Relaxed structures from a DFT study of F on O's site next to Y on Ge's site in GeO2 (P3121)

They can include metastable forms, forms that only their symmetry keeps from distorting, and reference structures, such as a clean host or a free molecule. Many lattices were held, and may come from another functional. Learned potentials proposed many of the starting structures, and made any amorphous part.

A supercell with the defect (1 F, 41 Ge, 83 O and 1 Y atoms, charge +1, net moment 1 μB), relaxed in HSE06:
126
Lattice="-2.4936 4.3191 -11.3491 12.4682 -4.3191 0 -9.9746 -8.6383 0" pbc="T T T"
Ge -3.681 -6.197 -11.296
O -9.193 -4.817 -10.938
O 0.671 -4.827 -10.864
O -1.724 -0.45 -10.872
O -6.741 -0.368 -10.864
O 3.253 -0.426 -10.871
O -4.296 -4.637 -10.846
O 8.154 -0.028 -10.642
O -3.567 1.466 -10.176
O 1.286 -7.454 -10.016
O -6.296 -2.953 -9.981
O -1.273 -3.047 -9.969
O 3.718 -2.998 -9.982
O 1.279 1.278 -10.002
O -3.951 -7.174 -9.876
Ge -10.094 -4.385 -9.501
Ge -0.265 -4.365 -9.461
Ge 4.754 -4.293 -9.473
Ge -2.702 0.022 -9.525
Ge 2.307 -0.028 -9.466
Ge -5.266 -4.249 -9.449
Ge 7.08 0.168 -9.34
O 3.737 -5.615 -8.971
O -3.784 -1.22 -8.979
O -1.188 2.975 -9.003
O -1.28 -5.659 -8.914
O -6.306 -5.53 -8.9
O 1.267 -1.311 -8.932
O 6.113 -1.218 -8.901
O -9.107 -3.946 -8.149
O 0.773 -3.937 -8.13
O 5.766 -3.877 -8.118
O -4.241 -3.825 -8.104
O -1.788 0.449 -8.111
O 3.3 0.432 -8.113
O -1.963 -8.156 -7.893
Ge -6.101 -6.653 -7.583
Ge 3.917 -6.699 -7.621
Ge 1.388 -2.407 -7.586
Ge -3.63 -2.285 -7.594
Ge 6.334 -2.326 -7.578
Ge -1.112 1.961 -7.586
Ge -1.166 -6.674 -7.499
O 0.489 -7.001 -7.072
O -4.461 -6.856 -7.055
O -6.913 -2.581 -7.093
O -1.987 -2.525 -7.073
O 7.997 -2.538 -7.098
O 0.514 1.681 -7.053
O 3.018 -2.675 -7.036
O 0.519 -10.32 -6.234
O -6.965 -6.082 -6.176
O 3.03 -6.114 -6.241
O 0.542 -1.745 -6.209
O -4.467 -1.63 -6.21
O -1.966 -5.938 -6.132
O 5.507 -1.781 -6.138
Ge -8.609 -6.297 -5.684
Ge 1.386 -6.33 -5.741
Ge -3.621 -6.22 -5.668
Ge 6.362 -6.231 -5.701
Ge -1.103 -1.95 -5.69
Ge 3.857 -2.007 -5.667
Ge 8.852 -1.917 -5.709
O 0.746 -4.782 -5.281
O 3.234 -9.078 -5.182
O -4.266 -4.688 -5.173
O 5.676 -4.711 -5.205
O 3.227 -0.457 -5.195
O -1.718 -9.03 -5.138
O -1.67 -0.415 -5.09
O -8.762 -7.361 -4.298
O -3.771 -7.315 -4.317
O 1.249 -7.333 -4.318
O -6.275 -2.974 -4.33
O -1.182 -3.027 -4.321
O 8.747 -2.994 -4.333
O 3.682 -3.033 -4.241
Ge -0.19 -4.376 -3.875
Ge -2.744 -8.615 -3.793
Ge 2.269 -8.635 -3.806
Ge -5.268 -4.29 -3.808
Ge 4.784 -4.329 -3.763
Ge 9.69 -4.346 -3.805
Ge 2.293 0.015 -3.819
O 1.257 -9.96 -3.281
O -6.29 -5.609 -3.311
O -1.228 -5.604 -3.25
O 8.646 -5.624 -3.305
O 6.224 -1.294 -3.267
O 3.743 -5.608 -3.222
O 1.313 -1.304 -3.168
O 0.992 -4.045 -2.601
O -6.69 -8.222 -2.453
O 5.879 -3.927 -2.473
O 3.256 -8.256 -2.425
O -1.765 -8.205 -2.412
O -4.285 -3.924 -2.424
O 10.671 -3.903 -2.362
Ge 1.879 -2.64 -2.215
Ge 1.253 -10.926 -1.858
Ge -6.111 -6.663 -1.938
Ge -1.127 -6.683 -1.884
Ge 3.883 -6.721 -1.886
Ge -3.604 -2.402 -1.932
Ge 6.448 -2.38 -1.923
O 3.435 -2.747 -1.514
O -1.951 -2.495 -1.518
O 0.511 -6.962 -1.378
O 5.52 -6.964 -1.381
O -4.49 -6.888 -1.381
O 8.09 -2.577 -1.392
O 2.799 -11.5 -1.211
F 1.1 -2.117 -0.659
Y -0.795 -1.015 -0.693
O -7.067 -6.052 -0.616
O 8.013 -6.044 -0.56
O -4.297 -10.38 -0.483
O 0.446 -10.216 -0.506
O 3.016 -6.094 -0.511
O -1.983 -6.002 -0.528
Ge 3.816 -10.67 -0.005
Ge 1.373 -6.328 -0.007
Ge 6.387 -6.282 -0.028
Ge -3.628 -6.228 -0.017
Ge 4.034 -2.004 -0.016
